Calculated properties

crystal  symmetry  case  method  remark  result
Fe2 Ni2 Pd1  P4/mbm  -  MACE-MPA-0 (machine-learned potential)  without LO-TO splitting  maximum zone-center phonon frequency (no LO-TO splitting) 313 cm^-1
Cr1 N5 Ti2 Zr2  R3m  neutral Zr antisite on the Cr site (Zr_Cr), supercell size: 40 atoms  DFT (PBEsol)  doubtful  total spin magnetic moment of the cell 5.68 μ_B
C2 Cs1 Pt1 Rb1  P3m1  -  r2SCAN meta-GGA  -  formation energy from the elements -0.2 eV per atom
Ir1 Pt4 Sc5  P4/mmm  neutral Sc vacancy (V_Sc) (site 2 of 3), 40-atom simulation cell, with respect to the elemental phases  r2SCAN+D3(BJ)  doubtful  ΔEf 3.0 eV
B-type Lu2O3  -  (100) surface plane, 17.9 Å thick film  DFT (PBEsol)  -  ionisation energy 5.3 eV
I3 Ru1  P-31m  two-dimensional structure, 1 ML  HSE06+D3(BJ)  doubtful  electron affinity (EA) 5.0 eV
β-Li3TaO4  C2/c  substitutional P impurity at the O site (P_O) (site 4 of 4), substituted fraction x = 1/16  MACE-MPA-0 (machine-learned potential)  -  energy of substitution 7.3 eV
C4 Nb1 Ta1 Ti2  Pmmm  substitutional P impurity at the C site (P_C) (next to 2 Ta and 4 Ti), substituted fraction x = 1/16  OFR2  doubtful: it includes the strain energy of another functional's geometry  energy of substitution 1.3 eV
Sb2SnTeSe4  P1  -  HSE06+D3  -  mean bond length at the Te site for 2-fold coordination 2.793 Å
L21 MnCo2Ge  -  substitutional Zn impurity at the Mn site (Zn_Mn), substituted fraction x = 1/8  r2SCAN meta-GGA  -  a-axis length 5.686 Å; average of the 8 shortest interatomic distances from the doping site 2.474 Å; volume change per atom 0.030 %
Ag1 Mg1 Pt1 Zr1  F-43m  substitutional Hf impurity at the Zr site (Hf_Zr), substituted fraction x = 1/8  r2SCAN+SOC  doubtful: it includes the strain energy of another functional's geometry  energy of substitution 0.1 eV
Fe1 Ga3 Sc4  P4/mmm  (110) surface plane, 6.8 Å thick film  DFT (PBEsol)  -  DOS within ~0.2 eV of EF 1.038 states/eV per atom; spin polarization P close to the Fermi level -20.05 %; largest single-site spin moment (m_max) 1.250 μ_B